Simulation summary

| formula | case | method | remark | ¹⁷O C_Q [MHz] |
|---|---|---|---|---|
| non-crystalline In–Ga–Zn oxide with [In]:[Ga]:[Zn] = 5:1:3 | O atom (bonded to 3 In and 1 Zn at 1.92 to 2.48 Å), defect-free, melt-quenched sample 2 | HSE06 on r²SCAN geometries | such values missed their lab check; a learned potential made the glass | 2.95 |